Computed values

We ran PBEsol ΔSCF on r2SCAN+rVV10 geometries on a surface Hf atom (bonded to 6 O, and to O of the adsorbate; 1.9 Å below the adsorbate-free surface's top heavy atom) beside intact adsorbed N2O on HfO2(-111) (monoclinic, hydroxylated, 2.3 terminal OH nm⁻² + 2.3 bridging OH nm⁻²) (adsorbed at a surface density of 0.76 × 10¹⁴ per cm²) (remark: its lab check passed, but had no case like this; less sure for a transition metal in a compound) and found that its Hf 4f7/2 core-level shift with respect to the substrate line is 0.21 eV.

When a Hf atom (in C16H41HfN4; bonded to 4 N, and to O of the surface) of reacted Hf(NEt2)4 (turned into C16H41HfN4 (with H from the slab, on O)) on SiO2(101) (α-cristobalite, single SiOH: 4.9 nm⁻²) (adsorbed at a surface density of 0.61 × 10¹⁴ per cm²) is calculated with HSE06 ΔSCF on r2SCAN+rVV10 geometries (remark: not checked against measurements; other products may be lower; less sure for a transition metal in a compound), the core-level Hf 4f7/2 binding-energy shift (relative to Hf bonded to 4 N in gaseous Hf(NEt2)4) is 0.45 eV.